Simulation summary

crystal	symmetry	system	functional	DOS near E_F (about ±0.4 eV) [states/eV per atom]
InNb6S8	P3	neutral vacancy on the S sublattice (site 2 of 4), supercell size: 30 atoms	OFR2	0.365
NbZr4C2N3	R3m	-	r2SCAN+SOC	0.261